DFT results

[DFT-LDA] Sr2OI2 (Ibam) (remark: doubtful: it includes the strain energy of another functional's geometry): formation energy = -2.51 eV per atom
[hybrid DFT (HSE06)] Ga3PBi2 (P3m1) (remark: doubtful: it includes the strain energy of another functional's geometry): formation energy = -0.08 eV per atom
[RPA@r2SCAN] Na3HF2 (Immm): formation energy = -2.07 eV per atom
[TM] Ag4CaP2 (R-3m): formation energy = -0.26 eV per atom
[MACE-MPA-0 (machine-learned potential)] BaCaZn2Ge2 (P-3m1): formation energy = -0.52 eV per atom
[DFT (PBEsol)] SrY2Te4 (P2/m): formation energy = -1.50 eV per atom
[DFT (PBEsol)] Cs6Au2IBr3 (C2): formation energy = -1.27 eV per atom
[r2SCAN-L] Hf5Pd3 (P4/mmm): formation energy = -0.49 eV per atom
[PET-OMat-S (machine-learned potential)] NaLi2BiBr6 (R3): formation energy = -1.36 eV per atom
[DFT (r2SCAN)] CrRh4 (I4/m): formation energy = -0.09 eV per atom
[DFT (r2SCAN)] MgLuPdAg (F-43m): formation energy = -0.54 eV per atom
[DFT-LDA] LiYI4 (C2/m) (remark: doubtful: it includes the strain energy of another functional's geometry): formation energy = -1.70 eV per atom
[SevenNet-l3i5 (machine-learned potential)] EuPdGe3 (I4mm): formation energy = -0.57 eV per atom
[r2SCAN-L] Cu5Si (P-62m): formation energy = -0.01 eV per atom
[DFT (r2SCAN)] Zn2AlIn3O8 (R-3m): formation energy = -1.99 eV per atom
[DFT-LDA] In3GaS2Te4 (P1) (remark: doubtful: it includes the strain energy of another functional's geometry): formation energy = -0.34 eV per atom
[hybrid DFT (HSE06)] Ga3SbN3As (P3m1): formation energy = -0.03 eV per atom
[rMS-RPBEl] InGaNBi (P3m1): formation energy = 0.28 eV per atom
[PET-MAD-S 1.6 (machine-learned potential)] Sc8CuRuRh2 (I4/mmm): formation energy = -0.52 eV per atom
[hybrid DFT (HSE06)] SnGe4O9 (C2) (remark: doubtful: it includes the strain energy of another functional's geometry): formation energy = -1.59 eV per atom
[r2SCAN+D3(BJ)] MgSnF6 (R-3): formation energy = -3.19 eV per atom
[r2SCAN+D3(BJ)] InBi (P4/nmm): formation energy = -0.03 eV per atom
[DFT-LDA] PtSe (R3m) (remark: doubtful: it includes the strain energy of another functional's geometry): formation energy = -0.15 eV per atom
[TPSS] CsLaLuF7 (Amm2) (remark: doubtful: it includes the strain energy of another functional's geometry): formation energy = -3.85 eV per atom